BaZr4S8 (01-15) (R-3m); r2SCAN; surface energy γ 0.44 J/m^2
Mg8ZnN6 (10-10) (P6_3/mcm); r2SCAN; surface energy γ 1.51 J/m^2
dihafnium silicide (001) (I4/mcm); r2SCAN+rVV10; surface energy γ 2.63 J/m^2
TiHg (100) (P4/mmm); r2SCAN; surface energy γ 1.49 J/m^2
CdAlAsSe (01-18) (R3m); r2SCAN; surface energy γ 0.58 J/m^2
LaSnBi (021) (Cmcm); r2SCAN+rVV10; surface energy γ 0.91 J/m^2
barium copper sulfur fluoride (101) (P4/nmm); r2SCAN; surface energy γ 0.47 J/m^2
ZrNbSi (001) (I4/mmm); r2SCAN; surface energy γ 1.93 J/m^2
CaP2 (110) (I4_122); r2SCAN; surface energy γ 0.42 J/m^2
Ba3SrZn2W2O12 (R3m), (0001) surface; r2SCAN (remark: may be polar); surface energy γ 1.63 J/m^2
Ti3Zn2Ga (010) (Cmmm); r2SCAN; surface energy γ 1.75 J/m^2
Pd5B3 (213) (I4/mcm); r2SCAN; surface energy γ 1.00 J/m^2
Mo5B3 (114) (I4/mcm); r2SCAN; surface energy γ 3.19 J/m^2
LuNi5 (11-22) (P6/mmm); r2SCAN; surface energy γ 2.29 J/m^2
RbCuHfTe3 (10-2) (P2_1/m); r2SCAN; surface energy γ 0.27 J/m^2
ScV2Al4 (I4/mmm), (001) surface; PBEsol; surface energy γ 2.03 J/m^2
Ba8In8O19 (001) (Cm); r2SCAN (remark: may be polar); surface energy γ 1.03 J/m^2
Li2Ni12Si7 (21-31) (P-6), nonmagnetic calculation; r2SCAN; surface energy γ 1.79 J/m^2
BeSnP2 (I-42d), (001) surface; r2SCAN+rVV10; surface energy γ 1.21 J/m^2
CaAg6Ge2 (102) (P4/mmm); r2SCAN+rVV10; surface energy γ 1.10 J/m^2
Nb4NiGe (332) (I422), nonmagnetic calculation; r2SCAN; surface energy γ 2.43 J/m^2
Hf3GeC (010) (Cmcm); r2SCAN; surface energy γ 2.08 J/m^2
HfNb5C4 (11-1) (C2/m); r2SCAN; surface energy γ 2.62 J/m^2
8H-barium manganite (10-11) (P6_3/mmc); r2SCAN+U (remark: may be polar); surface energy γ 1.07 J/m^2